* β-Si3N4 [P63/m], Nb on Si's site, net spin 2 μB at charge -1 and 1 μB at charge -2: r²SCAN (remark: such barriers missed their lab check, and real ones can be far lower) classical activation energy for electron capture at charge -1, from the CC diagram 0.05 eV, activation barrier for capture of an electron at charge -1, Marcus model 0.07 eV
* a 4-layer stack of WS2 in AbA BcB AbA BcB stacking, sites lettered from the bottom, anions in capitals, in an applied vertical field D/ε0, positive upward, atoms held fixed: LDA (remark: not checked against measurements) computed E_CBM − E_VBM at 2 V/nm 0.830 eV
* bare W(110), reaction SiMe2(C2H4CF3)(NMe2) → C7H15F3NSi* + H* (by C-H scission; SiMe2(C2H4CF3)(NMe2) = (dimethylamino)dimethyl(3,3,3-trifluoropropyl)silane), 1.13 nm² cell, gas at 10 Pa: transition-state theory on r2SCAN+rVV10 (remark: this method missed its lab check on sticking probabilities) activation energy for reaction out of the adsorbed state from the Arrhenius equation at 250 °C 0.21 eV, log10 of the prefactor of the reaction from the adsorbed state in s⁻¹ at 250 °C 12.3, log k (base 10, k in s⁻¹) for the surface reaction from the adsorbed state at 250 °C 10.3, common logarithm of the rate coefficient for the reverse process (per second) at 250 °C 0.2, log10 of the probability of reaction per gas-surface collision at 250 °C 0.0
* hydroxylated (-111)-oriented monoclinic HfO2 surface with 2.3 × 10¹⁴ terminal and 2.3 × 10¹⁴ bridging OH per cm², loss peak (mostly the bend of OH bonded to two Hf) in the infrared difference spectrum (after less before, reacting groups only, field normal to the surface, 20 cm-1 line width) of the step O-H* + HfCl4 → O-HfCl3* + HCl, in-plane cell area of 1.3 nm²: r2SCAN+rVV10 (remark: not checked against measurements; the product may have lower forms) IR int. loss (normalized per cell, height-matched single line) 1.8 km/mol
* tetragonal ZrO2 (P42/nmc), lattice-matched to the polar phase's (111) plane under -1% biaxial strain, in its own preferred orientation by energy: LDA (remark: the same calculation in r2SCAN+rVV10 missed its lab check) total energy difference with respect to the Pca2_1 ferroelectric film 5.4 meV per formula unit
* clean Mo(110) surface, N atom (bonded to 2 C and Sn, and to Mo of the surface; one of 2 alike) of intact adsorbed Sn(NMe2)4, coverage = 0.89/nm2: PBEsol ΔSCF on r2SCAN+rVV10 geometries (remark: its lab check passed, but had no case like this; at best metastable, as a reacted form is lower) N 1s binding energy (referenced to the Fermi level, calibrated to one measured line) 398.22 eV
* reaction Ir(EtCp)(cod)* → Ir(cyclo[CCH2CH2CHCHCH2CH2CH])(EtCp)* + H* on Si-terminated IrSi(011) (axes b < a < c), cod: 1,5-cyclooctadiene: harmonic transition-state theory on RPBE//rev-vdW-DF2 (remark: the barrier may be too low, as DFT didn't follow the whole path; the barrier may be far too high, as the path may not begin at the reactant's lowest pose) log10 of the reverse rate constant in s⁻¹ at 300 °C, per site at unit coverages 10.3, log10 of the reactive uptake coefficient per gas-surface collision at T = 300 °C -12.3
* diamond cubic Si [Fd-3m], O interstitial defect neighboring a H interstitial defect (O_{i}–H_{i}), charge +1, Cs symmetry, local vibrational mode: the 4th highest of 4: r²SCAN harmonic wavenumber 662 cm-1, harmonic vibrational frequency with ¹⁸O substituted for ¹⁶O at the defect O atom 655 cm-1
* monolayer h-BN, reaction Hf(NMe2)4 → Hf(NMe2)3* + NMe2* (dissociative adsorption), in-plane supercell area of 1.35 nm²: HSE06-D3(BJ)//r2SCAN+rVV10 (remark: not checked against measurements) adsorption energy prior to reaction (negative values indicate binding) -0.68 eV, reaction energy (from the separated reactants to the product, at the best site found) 0.92 eV
* amorphous In-Ga-Zn oxide (In:Ga:Zn = 2:1:1), O atom (bonded to 1 In, 1 Ga and 1 Zn at 1.87 to 2.10 Å), defect-free, quenched sample 2: r²SCAN (remark: such values missed their lab check; a learned potential made the glass) ¹⁷O quadrupole coupling constant (C_Q) 4.68 MHz, ηQ 0.68
* Ru(0001), with a quarter layer of O in hcp hollows (2×2), tetrakis(dimethylamido)hafnium adsorbed, 1.01 nm² cell: transition-state theory on rev-vdW-DF2//r2SCAN+rVV10 (remark: not checked against measurements; crowded by its periodic images) Arrhenius activation energy of molecular desorption at 250 °C 2.50 eV, log10 of the rate constant for non-dissociative desorption in s⁻¹ at 150 °C -6.0, log10 of the rate constant for non-dissociative desorption in s⁻¹ at 250 °C -0.2, log10 of the rate constant for non-dissociative desorption in s⁻¹ at 350 °C 3.6, log10 of the rate constant for non-dissociative desorption in s⁻¹ at 450 °C 6.4
* Σ67 (337)[1-10] symmetric tilt grain boundary in diamond-cubic C: GGA-PBEsol (remark: not checked against measurements; a lower structure may exist) work of separation of the interface 7.17 J m⁻²
* reaction CH3CHCH(a) → CH3CCH(a) + H(a) on PtSi(011), Si termination, b < a < c axis convention: harmonic transition-state theory on optB88-vdW//rev-vdW-DF2 (remark: the same calculation in rev-vdW-DF2 missed its lab check on barriers) base-10 logarithm of the forward reaction rate constant in s⁻¹ at 200 °C -3.1, base-10 logarithm of the forward reaction rate constant in s⁻¹ at 300 °C -0.5, base-10 logarithm of the forward reaction rate constant in s⁻¹ at 400 °C 1.4, log10 of the reverse rate constant in s⁻¹ at 300 °C, per site at unit coverages -0.6
* TiC(100) (clean surface), (dimethylamino)trimethylsilane adsorbed, at a gas pressure of 10 Pa, in a 1.21 nm² simulation cell: transition-state theory on rev-vdW-DF2//r2SCAN+rVV10 (remark: not checked against measurements) log10 of the equilibrium fractional coverage by the intact molecule at 250 °C, ignoring reactions -6.6
* reaction Al(CH3)3* → Al(CH3)2* + CH3* on Al-terminated RuAl(100) precovered with 2.5 acac per nm², 1.61 nm² cell, acac: acetylacetonate: r2SCAN+rVV10//rev-vdW-DF2 (remark: the same calculation in rev-vdW-DF2 missed its lab check on clean surfaces' barriers) activation barrier relative to the adsorbed reactant 1.56 eV, apparent activation energy relative to the gas-phase reactant -0.16 eV
* gaseous MoCp2Cl2, name: dichlorobis(cyclopentadienyl)molybdenum: ωB97X-D3(BJ) shortest Mo–C bond length (central atom to ligand) 2.232 Å, max. central atom-ligand distance d(Mo-C) 2.378 Å, centre-to-ligand Mo–Cl distance 2.440 Å, θ(Cl–Mo–Cl) 82 deg, minimum chlorine–molybdenum–cyclopentadienyl angle 105 deg, largest Cl–Mo–cyclopentadienyl angle 106 deg
* amorphous WO3 with 4.1 OH per nm² (a model of tungsten's native oxide), reaction O-H* + MoCl5 → O-MoCl4* + HCl at a full inhibitor layer of bis(dimethylamino)dimethylsilane (bound by SiMe2(NMe2)2 + 2 H* → SiC4H13N* + C2H7N; 2.0 per nm²), less one molecule per cell,, 1.46 nm² cell: r2SCAN+rVV10 (remark: not checked against measurements; a structure isn't fully relaxed; from a constrained structure, not a true saddle; one patch of a glass that a learned potential made) apparent activation energy relative to the separated reactants -1.42 eV, activation barrier relative to the adsorbed state 0.45 eV, ΔE‡ shift of the TS level by the inhibitor (inhibited − uninhibited, best site on each) -1.21 eV
* scandium and niobium co-doped tetragonal-phase HfO2 (P42/nmc), at 12.5% and 12.5% of cation sites, respectively, stress-free, Hf24Sc4Nb4O64 SQS supercell, one configuration: r²SCAN (remark: not checked against measurements) smallest of the three pseudocubic lattice parameters 5.052 Å, median of the three pseudocubic lattice parameters 5.056 Å, length of the longest pseudocubic cell edge 5.211 Å
* the gas-phase dissociative ionization e⁻ + SiMe2Et → SiMeEt + CH3⁺ + 2 e⁻: CCSD(T)//ωB97X-D3(BJ) (remark: not checked against measurements) thermochemical threshold at 0 K 12.44 eV
* gas-phase dissociative electron attachment e⁻ + HfMeCl → HfMe⁻ + Cl: B2GP-PLYP-D3(BJ)//ωB97X-D3(BJ) (remark: not checked against measurements) thermochemical threshold at 0 K 5.18 eV
* an α-In2Se3-type monolayer of In2Se3, at -1% biaxial strain, in a form with sixfold metals and the middle anion moved towards a lower metal, on the polar form's lattice: GGA-PBEsol (remark: not checked against measurements) energy difference ΔE with respect to the polar phase -23.99 meV per 5-atom cell
* gas-phase reaction HF + Si(OH)3(Si(OH)3) → SiH(OH)3 + SiF(OH)3, second reactant: a molecular model of an oxygen vacancy, which is an Si-Si bond; surface modeled: silica: r2SCAN-D4//ωB97X-D3(BJ) (remark: not checked against measurements) H(TS) − H(separated reactants) at 298 K on the singlet (S = 0) surface 73.4 kJ mol⁻¹
* the gas-phase dissociative electron attachment e⁻ + TeH(iPr) → TeH⁻ + iPr: CCSD(T)//ωB97X-D3(BJ) (remark: not checked against measurements) thermochemical threshold at 0 K 0.06 eV
* Ta2Si [I4/mcm]: optB88-vdW//rev-vdW-DF2 (remark: not checked against measurements) harmonic formation free energy at 200 °C -0.434 eV/atom, harmonic formation free energy at 300 °C -0.430 eV/atom, harmonic formation free energy at 400 °C -0.425 eV/atom
* gas-phase dissociation IrMeCl3 → IrMeCl2 + Cl: CCSD(T)//ωB97X-D3(BJ) (remark: not checked against measurements) energy required to break the bond at T = 0 K 2.30 eV
* N on O's site in amorphous In-Ga-Zn oxide (In:Ga:Zn = 1:2:1), at an O site originally bonded to Ga at 1.84 Å, Ga at 1.93 Å, In at 2.10 Å, Zn at 2.30 Å, Fermi level at the conduction band minimum, against ½N2 and ½O2: HISS (remark: a learned potential made the glass; not checked against measurements, and a related check on crystals missed; one site in one model) E_f (q = +1) 5.60 eV, E_f (q = -1) 2.70 eV
* breaking of the Si-N bond in a cluster model of SiCN, Si(CH3)3-NHSiH3, on reaction with HF2⁻ in the aqueous phase, 3 added explicit waters, c(etchant) = 1 mol/L, along the associative path: B3LYP-D4/C-PCM (remark: this method missed its lab check; ωB97M-V's Si-N barriers are far below those from measured etch rates) Gibbs energy change at 25 °C on going from the structure at the foot of the ωB97M-V barrier to the one at its top 81.8 kJ mol⁻¹
* SrTiO3 (perovskite, 4 f.u.) with Na-for-Sr substitution (×2) and O vacancy (×1), most stable configuration found, fully relaxed cell, monoclinic Cm, pseudocubic a ≤ b ≤ c, monodomain, constant strain, T = 0 K: GGA-PBEsol (remark: the same calculation in r2SCAN+rVV10 missed its lab check; omits the quantum motion that keeps real SrTiO3 non-polar) Tr(ε_static)/3 28.4, static εr (E ∥ a) 44.9, total (electronic + ionic) dielectric constant along b 20.5, static k value in the c direction 19.7
* amorphous GeO2, reaction Ge-O + H2 → Ge-H + H-O of one molecule with one Ge-O bond, at one 1.77 Å bond picked for a low transition state, with the attacked Ge bonded to 4 O, and the leaving O to 2 Ge at an angle of 116° to the bond: PBE0-D3(BJ) on r2SCAN+rVV10 geometries (remark: barely checked against measurements; a learned potential made the glass; probably about 0.2 eV too low, to judge by coupled cluster on molecules; reducing the cations instead may be far more favourable) relative TS energy ΔETS (w.r.t. the gas-phase reactant and guest-free glass) 1.36 eV, Ea (from the molecule's lowest state next to the bond) 1.49 eV
* bare Ir(111), surface Ir atom (bonded to 9 Ir, and to Br of the adsorbate; level with the adsorbate-free surface's top heavy atom; one of 3 alike) beside adsorbed atomic Br, coverage 0.98 per nm²: RPBE ΔSCF on r2SCAN+rVV10 geometries Ir 4f7/2 binding energy (referenced to the Fermi level, calibrated to one measured line) 60.45 eV, EB(Ir 4f7/2) − EB(substrate Ir 4f7/2) -0.35 eV
* ZB GaAs, vacant Ga site (Va_{Ga}), charge 0, spin 3/2, about C3v symmetry, nucleus: Ga with 4 As at 2.45 to 2.46 Å, 6.19 Å from the atom with the most spin, mean of 3 alike: HSE spin density integrated over the atom's Voronoi cell 0.010 electrons, site-projected net spin of s character (PAW sphere) 0.001 electrons, p-projected spin magnetization within the atom's PAW sphere 0.007 electrons, d-projected spin magnetization within the atom's PAW sphere 0.001 electrons
* the aqueous cleavage of the Si-Si bond of SiH2(OH)-Si(GeH3)3 (a cluster model of SiGe) by HF, 3 further explicit waters, etchant at 1 mol/L, associative path: LC-ωPBE-D3(BJ)/SMD//B3LYP-D4 (remark: this method missed its lab check) ΔG‡ at 25 °C (maximum rise in G from the reactants or any prior minimum) 85.9 kJ mol⁻¹, log10 of the Eyring rate constant per bond (s⁻¹) at 25 °C and 1 M etchant -2.3